Calculations on Cr$_2$VSe$_4$ in No. 10 with r²SCAN (remark: the magnetic order is undecided) yield a maximum local magnetic moment of 3.17 μB, a saturation magnetization of 0.00 T, a spin polarization ratio at the Fermi energy (absolute value) of 0.0 % and a lowest energy among non-FM spin configurations, referenced to FM of -1 meV per magnetic atom.